Calculated properties

## GaAl5As6 (Pmm2)
LDA results
mean atomic volume: 22 Å^3/atom

## WReSe3Te (P3m1)
r2SCAN+rVV10 results
average DOS within approximately ±0.4 eV of the Fermi level: 0.380 states/eV per atom
spin polarization around the Fermi energy: 29.20 %
maximum local spin moment: 0.895 μ_B

## MoSeTe (R3m)
rev-vdW-DF2 results
formation enthalpy: -0.4 eV atom⁻¹

## MgCN2 (P6_3/mmc), +6.75% [1-100]/[0001] shear strain
r2SCAN results
frequency of the lowest Γ-point optical mode (negative values denote imaginary frequencies): 52.91 1/cm
average high-frequency dielectric constant: 3.231
long-wavelength index of refraction (isotropic average): 1.797